Simulation summary

Q: What does GGA-PBEsol give for the (100) surface of IrAl3 (P42/mnm) (6.5 Å thick film)?
A: The surface energy is 2.03 J/m².

Task: estimate the r2SCAN+SOC result for the (010) surface of ScPd6Ga2 (C2/m) (6.7 Å thick film) (remark: doubtful: it includes the strain energy of another functional's geometry).
Answer: surface energy 1.26 J/m²